Formula & Symmetry & Case & Functional & Average volume per atom [Å³ per atom] \\
\hline
PbSn$_2$ZnS$_4$ (lead tin zinc sulfide) & Cm & +3% biaxial strain in the (100) plane & DFT (r2SCAN) & 26.4 \\
MgHgZn$_2$Te$_4$ (magnesium mercury zinc telluride) & P3m1 & - & DFT (PBEsol) & 30.8 \\